Calculated properties

initially bare GaAs(110) surface at HBr coverage of 8.9 nm⁻², cell area 1.35 nm² | r2SCAN+rVV10 (remark: a rebuilt layer, which a real surface needn't reach; from a provisional projection) | mean ICOHP for Br-Ga pairs where the added Br binds to 1 Ga: -6.05 eV | avg. Br-Ga bond order from ICOBI, added Br on 1 Ga: 0.90
a-GaZnO (Ga:Zn = 5:1), O atom (bonded to 2 Ga and 1 Zn; 3.39 Å from the defect) at interstitial H (charge -1; as H on metal; nearest metals Ga at 1.6 Å, Zn at 1.9 Å, Ga at 3.0 Å, Ga at 3.2 Å and Ga at 3.2 Å) | r²SCAN (remark: not checked against measurements; a learned potential made the glass; usually not the lowest form at this charge; without the cell's charged background, about 0.2 eV higher per unit of positive charge; with the core hole its sign may differ) | initial-state ΔBE(O 1s) vs. the O mean in the defect-free film: 0.05 eV | defect-induced initial-state shift in the O 1s binding energy of the same atom: -0.06 eV
Ge at the [1$\bar{1}$00](11$\bar{2}$1) STGB in hcp Ru (tilt axis [1$\bar{1}$00], boundary plane (11$\bar{2}$1)), 0.84 nm² per solute atom | r²SCAN (remark: this method missed its lab check) | lowest segregation energy, referenced to a substitutional site in bulk Ru (negative values favour segregation): -0.72 eV
SiH$_3$ adsorbate on Ir(111) with a preadsorbed Me-amd density of 2.5 nm⁻², 1.61 nm² cell, Me-amd: N,N'-dimethylacetamidinate | optB88-vdW//rev-vdW-DF2 (remark: the same calculation in rev-vdW-DF2 missed its lab check on clean surfaces; a bond is so stretched that an adsorbate may be little more than its pieces) | E$_f$ (vs. SiH$_4$(g), H$_2$(g)): -1.88 eV
TiSi$_2$ in Cmcm, vacancy-mediated migration of Ca, Si-site substitution plus Si vacancy, a < c < b cell convention | RPBE on r2SCAN geometries (remark: the same calculation in r2SCAN missed its lab check) | diffusion activation energy at constant vacancy concentration: 0.39 eV
amorphous mixed oxide of indium, gallium and zinc in the atomic proportions 1:3:2, Zn atom (bonded to 4 O; 3.79 Å from the defect) at an O vacancy (charge 0; the missing O was bonded to 2 Ga and 1 Zn; nearest metals Ga at 1.7 Å, Ga at 1.7 Å, Zn at 2.8 Å, Ga at 3.2 Å and Ga at 3.3 Å) | LAK on r2SCAN geometries (remark: such values missed their lab check; a learned potential made the glass) | C_Q(⁶⁷Zn): -36.0 MHz
hydroxylated monoclinic ZrO$_2$ ($\bar{1}$11) facet with 4.5 μ-OH groups per nm², C atom (bonded to 2 H, C and Ga; C-C 1.52 Å, C-Ga 2.03 Å) of intact adsorbed GaEt3, surface coverage 0.75 nm⁻² | HSE06 ΔSCF on r2SCAN+rVV10 geometries (remark: not checked against measurements; a bond of the surface opens) | core-level C 1s binding-energy shift relative to C bonded to 2 H, C and Ga in gaseous GaEt3: -1.13 eV
the reaction AlH3(N(CH3)3)* → AlH3* + N(CH3)3* on Al-terminated Al3Ta(110) precovered with 7.2 Cl per nm², 1.4 nm² cell | harmonic transition-state theory on r2SCAN+rVV10//rev-vdW-DF2 (remark: the same calculation in rev-vdW-DF2 missed its lab check on clean surfaces' barriers; the layer has a lower arrangement that the search missed; the surface itself rearranges; may include a further rebuilding of the surface; may be too fast, as any rise to the separated fragments isn't counted; further bonds break past the saddle) | log10 of the reactive sticking coefficient at 300 °C, neglecting site blocking by the layer: -0.6
α-cristobalite SiO2(101) with 4.9 single silanols per nm², O atom (in C9H17N2O3Ti; bonded to 2 O) of the adsorbed product of the step O-Ti(C5H5)(NMe2)2* + O3 → O-Ti(NMe2)2(C5H5O3)* (earlier: TiCp(NMe2)3 binds at O-H and loses NMe2 as HNMe2), coverage 0.61 per nm² | r2SCAN ΔSCF on r2SCAN+rVV10 geometries (remark: its lab check passed, but had no case like this; the product may have lower forms; less sure, as electrons probably drifted into a level that the hole pulls down) | O 1s core ionization energy (relative to the vacuum level of the surface with no adsorbate, calibrated using one experimental peak): 540.30 eV | XPS chemical shift of O 1s from the substrate component: 2.32 eV | O 1s core-level shift from the substrate line (final-state part only): -0.75 eV
gaseous Ru(C2H4), name: (ethylene)ruthenium | G0W0@ωB97X-D3(BJ)//ωB97X-D3(BJ) (remark: not checked against measurements) | binding energy of the occupied level numbered 13 from the HOMO, degenerate sets counted once: 18.8 eV | binding energy of the occupied level numbered 14 from the HOMO, degenerate sets counted once: 23.2 eV
Si-I, defect pair of substitutional Sb and substitutional Sb (Sb$_{Si}$–Sb$_{Si}$), spin-polarized, total moment 0 μB at charge state +2 and 1 μB at charge state +1 | r²SCAN (remark: the pair isn't bound at some charges; depends on the cell's size; this method missed its lab check) | (+1/+2) defect level above the top of the valence band: 0.55 eV | (+1/+2) defect level below the bottom of the conduction band: 0.22 eV
amorphous Ga-Zn oxide (Ga:Zn = 1:1), O atom (bonded to 2 Ga and 1 Zn; 3.12 Å from the defect) at an O vacancy holding two H (charge 0; as two H on metals; the missing O was bonded to 2 Ga and 1 Zn; nearest metals Ga at 1.7 Å, Ga at 2.0 Å, Zn at 2.4 Å, Zn at 3.0 Å and Zn at 3.3 Å) | LAK on r2SCAN geometries (remark: such values missed their lab check; a learned potential made the glass) | ¹⁷O quadrupole coupling constant (C_Q): 5.05 MHz
non-polar orthorhombic (Pbcn) ZrO2 with Ba on 6.25% of the cation sites and Nb on 12.5% of the cation sites, stress-free, one quasi-random Zr26Nb4Ba2O64 cell | GGA-PBEsol (remark: not checked against measurements) | energy above the polar orthorhombic phase (Pca2_1): 19.3 meV per formula unit
amorphous TiSi2O6, one CH4 molecule, at one cell's lowest site, centred 3.2 Å from the nearest atom of the undisturbed glass, closest contact H to O 2.72 Å | rev-vdW-DF2 on r2SCAN+rVV10 geometries (remark: not checked against measurements; a learned potential made the glass) | energy of solution from the gas phase (negative if energetically favourable): -0.33 eV
decomposition of surface-bound MoCl$_4$ to surface-bound MoCl$_3$ and Cl on Mo(110) with 10.7 coadsorbed NH per nm², A = 1.12 nm² | harmonic transition-state theory on optB88-vdW//rev-vdW-DF2 (remark: the same calculation in rev-vdW-DF2 missed its lab check on clean surfaces' barriers; may be too fast, as any rise to the separated fragments isn't counted) | log10 of the reactive sticking coefficient at 300 °C, neglecting site blocking by the layer: 0.0
amorphous mixed oxide of indium, gallium and zinc in the atomic proportions 2:1:3, In atom (with a share of the trapped electrons; neighbours O at 2.05, 2.15, 2.39 and 2.60 Å; nearest metal Zn at 2.55 Å; 3.89 Å from the defect) at an O vacancy holding one H (charge -1; as H on metal; the missing O was bonded to 3 In and 1 Zn; nearest metals In at 2.0 Å, Zn at 2.4 Å, In at 2.4 Å, In at 2.5 Å and Zn at 2.9 Å) | r²SCAN (remark: not checked against measurements; a learned potential made the glass; metals trap two of the electrons, and in HSE06 such forms are almost never as stable as charge +1; includes a lasting rearrangement of the glass; without the cell's charged background, about 0.2 eV higher per unit of positive charge; with the core hole its sign may differ) | initial-state ΔBE(In 1s) vs. the In mean in the defect-free film: 0.48 eV | defect-induced initial-state shift in the In 1s binding energy of the same atom: 0.37 eV